Calculated properties

Calculations on the S_As-As_Ga complex in GaAs (gallium arsenide) (charge +1, atom: As with 3 As at 2.48 to 2.49 Å and 1 S at 3.05 Å, part of the defect) with r2SCAN yield a Bader charge of As (ground state) of 0.17 e and a change in the Bader charge of As (from the perfect crystal) of 0.84 e.